[r2SCAN+rVV10] S-site vacancy in a freestanding trigonal-prismatic (2H) MoS2 monolayer: most stable charge state for EF at midgap = 0.00 e
[rev-vdW-DF2] vacancy of N in free-standing monolayer h-BN: most stable charge state for EF at midgap = 0.00 e
[dielectric-dependent range-separated hybrid r2SCAN] S-on-W substitutional defect in unsupported monolayer 2H-WS2 subjected to 2% equibiaxial compression (remark: a charge is only barely stable): most stable charge state for EF at midgap = 0.00 e, q_max (stable charge states) = 1 e, most negative thermodynamically stable charge = -2 e
[HSE06] isolated titanium adatom on an unsupported 2H-WSe2 monolayer (remark: a charge is only barely stable): most stable charge state for EF at midgap = 1 e, q_max (stable charge states) = 2 e, most negative thermodynamically stable charge = 0.00 e
[rev-vdW-DF2] an adatom of C on free-standing monolayer InSe: most stable charge state for EF at midgap = 0.00 e
[rev-vdW-DF2] Cu on Se's site in free-standing monolayer 2H-MoSe2: most stable charge state for EF at midgap = 0.00 e